First-principles data

GLLB-SC run on InGaO3 in R3c, -3% biaxial strain in the (11-20) plane finished: mean electron effective mass = 0.24 electron masses
GGA-PBE run on InAsAlN3 in P21 (remark: doubtful) finished: mean electron effective mass = 0.59 electron masses